Simulation summary

r2SCAN meta-GGA gives GeSbZr2 (R-3m, #166) a volume-normalized absorption cross section of a small nanosphere in water (400–700 nm) of 12 μm²/μm³ and a volume-normalized absorption cross section of a small nanosphere in water (700–1350 nm) of 5.6 μm²/μm³.